Simulation summary

cesium thallium selenide (CsTlSe) (P4/nmm) was studied in HSE, where its theoretical smallest valence-to-conduction band separation at the same k-point equals 1.51 eV, its theoretical band gap including spin-orbit coupling equals 1.48 eV and its theoretical min. direct gap (incl. SOC) equals 1.48 eV.
Within HSE, lanthanum neptunium nitride (La2NpN4) (Pbam) is found to have a theoretical smallest valence-to-conduction band separation at the same k-point of 2.32 eV.
Within r2SCAN+rVV10, cesium lanthanum cerium telluride (Cs3LaCe2Te6) (C2/m) is found to have a theoretical smallest valence-to-conduction band separation at the same k-point of 1.07 eV and a theoretical band gap including spin-orbit coupling of 1.00 eV.
barium uranium sulfide (Ba4US6) (R-3c) was studied in r2SCAN+rVV10, where its theoretical smallest valence-to-conduction band separation at the same k-point equals 0.94 eV and its theoretical band gap including spin-orbit coupling equals 0.59 eV.
C10H5F4MnO2 (P-1) was studied in HSE, where its theoretical smallest valence-to-conduction band separation at the same k-point equals 4.76 eV and its theoretical band gap including spin-orbit coupling equals 4.76 eV.
Na2Mg(H2P2O7)2·4H2O (P21/m) was studied in HSE, where its theoretical smallest valence-to-conduction band separation at the same k-point equals 7.34 eV and its theoretical band gap including spin-orbit coupling equals 7.34 eV.
C9H8CuN4O3 (P-1) was studied in HSE, where its theoretical smallest valence-to-conduction band separation at the same k-point equals 3.40 eV.
Within HSE, cesium strontium iron bromide (CsSrFe2Br8) (P-1) is found to have a theoretical smallest valence-to-conduction band separation at the same k-point of 1.25 eV.
C12H18Cl4N2 (P-1) was studied in HSE, where its theoretical smallest valence-to-conduction band separation at the same k-point equals 4.92 eV and its theoretical band gap including spin-orbit coupling equals 4.92 eV.
Within HSE, potassium calcium cerium oxide (K3CaCe2O6) (C2/m) is found to have a theoretical smallest valence-to-conduction band separation at the same k-point of 0.52 eV.
lead manganese tungsten oxide (Pb2MnWO6) (Fm-3m) was studied in HSE, where its theoretical smallest valence-to-conduction band separation at the same k-point equals 2.51 eV and its theoretical band gap including spin-orbit coupling equals 2.09 eV.
Within HSE, Pu(OH)2Cl (P21/m) is found to have a theoretical smallest valence-to-conduction band separation at the same k-point of 3.29 eV.
cesium potassium gold antimonide (Cs3K2AuSb2) (R-3m) was studied in HSE, where its theoretical smallest valence-to-conduction band separation at the same k-point equals 2.01 eV, its theoretical band gap including spin-orbit coupling equals 1.61 eV and its theoretical min. direct gap (incl. SOC) equals 1.71 eV.
Within HSE, As2O2Cl6 (P21/c) is found to have a theoretical smallest valence-to-conduction band separation at the same k-point of 4.13 eV and a theoretical band gap including spin-orbit coupling of 4.07 eV.
Within HSE, ordered GeSe0.2S0.8 (C2/m) is found to have a theoretical smallest valence-to-conduction band separation at the same k-point of 0.14 eV, a theoretical band gap including spin-orbit coupling of 0.13 eV and a theoretical min. direct gap (incl. SOC) of 0.13 eV.
Within HSE, rubidium lanthanum holmium telluride (Rb3La2HoTe6) (C2/m) (remark: 4f levels left out) is found to have a theoretical smallest valence-to-conduction band separation at the same k-point of 2.60 eV.
scandium protactinium titanium oxide (ScPaTiO6) (P-31c) was studied in HSE, where its theoretical smallest valence-to-conduction band separation at the same k-point equals 4.41 eV, its theoretical band gap including spin-orbit coupling equals 4.30 eV and its theoretical min. direct gap (incl. SOC) equals 4.37 eV.
Tl2ThI2Br4 (C2/m) was studied in HSE, where its theoretical smallest valence-to-conduction band separation at the same k-point equals 4.42 eV, its theoretical band gap including spin-orbit coupling equals 3.85 eV and its theoretical min. direct gap (incl. SOC) equals 4.00 eV.
Within r²SCAN, AlNb(PO4)2(SO4) (Cc) is found to have a theoretical smallest valence-to-conduction band separation at the same k-point of 3.26 eV.
Pd3(AsO4)2 (P-1) was studied in HSE, where its theoretical smallest valence-to-conduction band separation at the same k-point equals 2.56 eV and its theoretical band gap including spin-orbit coupling equals 2.54 eV.
Within HSE, RbMgNiCl6 (C2) is found to have a theoretical smallest valence-to-conduction band separation at the same k-point of 1.48 eV.
cesium rubidium plutonium chloride (CsRb2PuCl8) (P2/m) was studied in HSE, where its theoretical smallest valence-to-conduction band separation at the same k-point equals 2.30 eV.
europium magnesium antimonide (EuMg5Sb4) (P-3m1) was studied in HSE, where its theoretical smallest valence-to-conduction band separation at the same k-point equals 1.44 eV.
Within r2SCAN+U, yttrium chromium molybdenum oxide (YCrMoO6) (P-31c) is found to have a theoretical smallest valence-to-conduction band separation at the same k-point of 1.67 eV.
ZnSnSbP (I212121) was studied in GW (G0W0 from HSE06), where its theoretical smallest valence-to-conduction band separation at the same k-point equals 0.65 eV, its QP renormalization factor Z_VBM equals 0.76, its QP weight at the CBM equals 0.76, its theoretical band gap including spin-orbit coupling equals 0.55 eV and its theoretical min. direct gap (incl. SOC) equals 0.55 eV.
RbYTe2O8 (C2/c) was studied in HSE, where its theoretical smallest valence-to-conduction band separation at the same k-point equals 3.91 eV, its theoretical band gap including spin-orbit coupling equals 3.90 eV and its theoretical min. direct gap (incl. SOC) equals 3.91 eV.
Ni2P3O10 (P21/m) was studied in HSE, where its theoretical smallest valence-to-conduction band separation at the same k-point equals 1.21 eV.
Within HSE, Na2MgUS4 (P2/m) is found to have a theoretical smallest valence-to-conduction band separation at the same k-point of 2.37 eV.
Te2S3Cl (P-1) was studied in r2SCAN+rVV10, where its theoretical smallest valence-to-conduction band separation at the same k-point equals 1.34 eV and its theoretical band gap including spin-orbit coupling equals 1.18 eV.
Na2NpPuCl8 (P2/m) was studied in r2SCAN+rVV10, where its theoretical smallest valence-to-conduction band separation at the same k-point equals 0.67 eV.
Fr3As2Br9 (P-3m1) was studied in HSE, where its theoretical smallest valence-to-conduction band separation at the same k-point equals 2.61 eV, its theoretical band gap including spin-orbit coupling equals 2.56 eV and its theoretical min. direct gap (incl. SOC) equals 2.56 eV.
Within HSE, rubidium gold fluoride (RbAu2F7) (C2/c) is found to have a theoretical smallest valence-to-conduction band separation at the same k-point of 3.99 eV, a theoretical band gap including spin-orbit coupling of 3.84 eV and a theoretical min. direct gap (incl. SOC) of 3.88 eV.